| compound | symmetry | method | result |
|---|---|---|---|
| Rh2ZnGa | P4/mmm, #123 | DFT-r2SCAN | CIELAB lightness L* 76; CIE a* -1; color parameter b* 0.00; CIELAB chroma 1 |
| LaAu2GaAl4 | P4/nmm, #129 | DFT-r2SCAN | elastic constant C11 160 GPa; elastic constant C12 72.3 GPa; elastic constant C13 70.7 GPa; elastic constant C33 172 GPa; elastic constant C44 62.2 GPa; elastic constant C66 77.5 GPa |
| Sc4CuGa | Cm, #8 | DFT-r2SCAN | magnetization 0.19 T; spin polarisation at the Fermi level 24 % |
| Rb2Nb3Cl9 | C2/m, #12 | r²SCAN+rVV10 | band-gap shift per unit pressure -37.2 meV/GPa; computed volume deformation potential of the band gap aV 0.55 eV; computed volume deformation potential of the minimum direct band gap 0.27 eV; B 14.8 GPa |